Computed values

We ran r²SCAN on PdPt2Si2 (P4/mbm) and found that its mean density of states in a window of roughly ±0.4 eV centred on E_F is 0.151 states/eV per atom, its G_Hill is 42.28 GPa, its E_Hill is 118.8 GPa, its elastic constant C11 is 261.6 GPa, its elastic constant C12 is 184.4 GPa and its elastic constant C13 is 189.0 GPa.
When the (001) surface plane of PtGeSb (P2₁/c) (5.8-Å-thick slab) is calculated with GGA-PBEsol, the mean density of states in a window of roughly ±0.2 eV centred on E_F is 0.238 states/eV per atom.